Calculated properties

DFT-PBEsol run on B6Lu2Mg (P6/mmm) finished: elastic Debye temperature θD = 694.2 K
Stillinger-Weber (force field) run on Cd4S3Te (Cm) finished: elastic Debye temperature θD = 280.4 K